Simulation summary

When CSi$_{3}$ (space group P3m1) is calculated with r2SCAN, the DOS within ~0.2 eV of E$_{F}$ is 0.180 states/eV per atom and the ⟨v$_{F}$⟩ is 4.692 10⁵ m/s. We ran PBE+D3(BJ) on a two-dimensional (2D) nanosheet of In$_{2}$Te$_{3}$ (diindium tritelluride) (space group R-3m) (3 layers) and found that its DOS within ~0.2 eV of E$_{F}$ is 0.328 states/eV per atom. We ran r2SCAN on TiMo (space group Cmmm) and found that its DOS within ~0.2 eV of E$_{F}$ is 1.118 states/eV per atom and its ⟨v$_{F}$⟩ is 4.593 10⁵ m/s. We ran PBE on the (110) facet of Cr$_{3}$Te$_{4}$ (space group C2/m) (11.2 Å film) and found that its DOS within ~0.2 eV of E$_{F}$ is 0.335 states/eV per atom, its DOS spin polarization near E$_{F}$ is 99.79 % and its largest local spin magnetic moment μ$_{spin}$ is 3.924 μ_B.